Computed values

[r²SCAN+rVV10] a-HfO2 with a surface OH coverage of 6.7 per nm², reaction C2H5S2* → C2H4S + S* + H* at a full inhibitor layer of 1,2-ethanedithiol (bound by ethanedithiol + OH* → C2H5S2* + H2O; 3.3 per nm²), slab cell with a surface area of 1.19 nm² (remark: one patch of a glass that a learned potential made): length of the new H-O bond in the product = 1.02 Å
[r²SCAN+rVV10] Si0.5Ge0.5(100) whose mixed Si-Ge dimers bear OH on Si and H on Ge, on alternating sides of the row, reaction O-H* + MoO2Cl2 → O-MoOCl2(OH)*, slab cell with a surface area of 1.22 nm² (remark: one random arrangement of the alloy): length of the new H-O bond in the product = 0.97 Å, length of the new Mo-O bond in the product = 1.92 Å